H3PO4-promoted Si–N hydrolysis of the silicon nitride model cluster Si(NHSiH3)2F-NHSiH3 in water, extra explicit waters: 3, etchant: 1 M, mechanism: associative by ωB97M-V/C-PCM//B3LYP-D4 (remark: this method missed its lab check) → Gibbs energy of the seventh transition state relative to the separated reactants (H transfer, 25 °C) 22.1 kJ/mol, ΔG(INT7) vs. separated reactants (adduct, 25 °C) 18.1 kJ/mol, Gibbs energy of the eighth transition state relative to the separated reactants (Si-N breaks, 25 °C) 27.4 kJ/mol, ΔG of the product complex vs. separated reactants (25 °C) -12.5 kJ/mol
H3PO4-promoted Si–N hydrolysis of the silicon nitride model cluster Si(NH2)F2-NH2 in water, extra explicit waters: 3, etchant: 1 M, mechanism: associative by PBE0-D3(BJ)/SMD//B3LYP-D4 (remark: this method missed its lab check) → Gibbs energy of the seventh transition state relative to the separated reactants (Si-N breaks, 25 °C) -23.5 kJ/mol, ΔG of the product complex vs. separated reactants (25 °C) -94.4 kJ/mol
cleavage of the Si–N bond by HF in water for the Si(CH3)(NH2)2-NHSiH3 cluster model of SiCN, extra explicit waters: 3, etchant: 1 M, mechanism: associative by ωB97M-V/SMD//B3LYP-D4 (remark: this method missed its lab check) → Gibbs energy of the seventh transition state relative to the separated reactants (Si-N breaks, 25 °C) -4.0 kJ/mol, ΔG of the product complex vs. separated reactants (25 °C) -67.4 kJ/mol
the aqueous cleavage of the Si-N bond of Si(NH2)F2-NHSiH3 (a cluster model of silicon nitride) by F⁻, 3 further explicit waters, etchant at 1 mol/L, associative path by ωB97M-V/C-PCM//B3LYP-D4 (remark: this method missed its lab check) → Gibbs energy of the seventh transition state relative to the separated reactants (Si-N breaks, 25 °C) 12.0 kJ/mol, ΔG of the product complex vs. separated reactants (25 °C) -51.7 kJ/mol